Simulation summary

formula; symmetry; system; experiment; method; remark; result
Sn₃NiSr; I4mm; -; -; OFR2; doubtful: it includes the strain energy of another functional's geometry; ΔE_f -0.46 eV per atom
CdCu₂GeSTe₃ (010) surface; Cm; t_film = 8.4 Å; -; DFT-r2SCAN; -; surface formation energy 0.44 J m⁻²
ZnHg₃CdS₅; Cm; neutral vacant S site (VS) (site 2 of 5), 30-atom cell, chemical potentials of the pure elements; -; r²SCAN+rVV10; -; formation energy 1.66 eV
NiSiP₂; P-4m2; neutral vacant Ni site (VNi), 32 atoms/cell; -; DFT-r2SCAN; -; electronic density of states near the Fermi level (within about 0.4 eV) 0.400 states/eV per atom
GaIn₂Ag₃Se₆; C2; neutral vacant Se site (VSe) (site 4 of 6), 24 atoms/cell; -; DFT-HSE06; -; "calculated widest band gap in the vicinity of the Fermi level 1.643 eV; calculated ε(lowest unoccupied) − ε(highest occupied) 1.643 eV"
Ni₂ZrSc (110) surface; Fm-3m; t_film = 4.5 Å; -; GAM; -; surface formation energy 1.62 J m⁻²
BiSbSeTe2; R3m; sheet, 3 layers; -; rSCAN; -; average electron effective mass 0.11 m_0
AlCoRhRu (11-20) surface; P3m1; t_film = 8.2 Å; -; DFT (LDA); -; work function Φ 4.67 eV
PtBr₂I₂; C2/m; Se substitutional on Br (SeBr), 1 in every 10 substituted; -; HSE06+D3(BJ); -; "calculated widest band gap in the vicinity of the Fermi level 0.524 eV; calculated ε(lowest unoccupied) − ε(highest occupied) 0.524 eV; total spin magnetic moment of the cell 1 μ_B; largest local spin magnetic moment μ_spin 0.580 μ_B"
Sr2Pt4PdGa3; P-4m2; -; -; r²SCAN+SOC; -; electronic density of states near the Fermi level (within about 0.4 eV) 0.403 states/eV per atom
Hf₂PSe; R3m; -; -; DFT-PBEsol; -; mean atomic volume 18.3 Å³/atom
Hf2Ni; I4/mcm; -; a = 6.405, c = 5.252 Å; DFT-r2SCAN; -; "a 6.375 Å; c-axis lattice parameter 5.232 Å; density 12.98 g/cm^3; average nearest-neighbor distance ⟨d_NN⟩ 2.683 Å; shortest interatomic distance d_min 2.616 Å"